Q: What does optB88-vdW give for ZrTiTe4 (space group P2/m) (-1% uniaxial strain along [001])?
A: The average volume per atom is 29.0 A^3/atom.

Task: estimate the rVV10 result for tetragonal SrScPd₂Al (space group I-4m2).
Answer: density of states within about 0.2 eV of the Fermi energy 0.708 states/eV per atom

Q: What does PET-OMAD-S (machine-learned potential) give for rhombohedral ordered Sn₀.₄Ge₀.₃Si₀.₃ (space group R3m)?
A: The elastic constant C44 is 18.99 GPa, the Hill-averaged Poisson ratio is 0.319, the theoretical Vickers hardness (Hv, empirical model) is 3.482 GPa, the polycrystalline P-wave velocity is 4.201 km/s, the polycrystalline transverse sound velocity is 2.167 km/s and the θD from elastic constants is 243.0 K.

Task: estimate the AM05 result for cubic MnZn₁₂ (space group Im-3) (on the lattice of MnAl12).
Answer: density of states within about 0.4 eV of the Fermi energy 0.424 states/eV per atom, spin polarization near EF -12.58 % and maximum local spin moment 2.906 μ_B

Q: What does PBEsol give for rutile MoO₂ (space group P4₂/mnm)?
A: The magnetic moment is 0.62 μB per atom.

Q: What does G0W0+BSE give for tetragonal Sr₂ZnSe₂F₂ (space group P-4m2) (on the lattice of Sr2ZnTe2F2)?
A: The refractive index n at 589 nm with electron-hole interaction is 2.362.

Task: estimate the r2SCAN result for rhombohedral InAlO₃ (space group R3m) (at 6 GPa) (remark: without LO-TO splitting).
Answer: highest phonon wavenumber at q = 0 (without LO–TO splitting) 697 cm^-1

Q: What does PET-MAD-S 1.6+D3(BJ) (machine-learned potential) give for rhombohedral Be₄Mg₃Se₂Te₅ (space group R3m)?
A: The polycrystalline shear modulus in the Voigt-Reuss-Hill approximation is 24.02 GPa, the aggregate Young's modulus Y (VRH) is 61.90 GPa, the elastic constant C11 is 84.53 GPa, the elastic constant C12 is 29.19 GPa, the elastic constant C13 is 25.48 GPa and the elastic constant C33 is 112.0 GPa.